Calculated properties

HSE06@PBE gives Sr2PI (R-3m) (on the lattice of Ca2PI) a computed band gap of 1.75 eV. SevenNet-l3i5 (machine-learned potential) gives ordered Mg0.5Zn0.5Se (R-3m) (-1% biaxial strain in the (0001) plane) an energy relative to the unstrained cell of 1.711 meV/atom and a mean in-plane stress, positive in tension of -1.377 GPa. DFT-PBE gives AlB2-type zirconium diboride (+1.6% uniaxial strain along [11-20]) a density of states within about 0.2 eV of the Fermi level of 0.102 states/eV per atom, an energy relative to the unstrained cell of 4.147 meV/atom and a uniaxial stress, positive in tension of 8.175 GPa. GW (G₀W₀@PBE) predicts that zinc-blende gallium(III) arsenide (-4.5% biaxial strain in the (001) plane, other dimensions held) has a computed smallest direct gap of 2.054 eV. In experiments on unstrained GaAs (zincblende, F-43m), the band gap is 1.4 eV.